Mn<sub>3</sub>Fe (Immm, #71) was studied in r²SCAN, where its bulk modulus B<sub>0</sub> equals 91 GPa.
ZrVGe (I4/mmm, #139) was studied in r²SCAN, where its bulk modulus B<sub>0</sub> equals 132 GPa.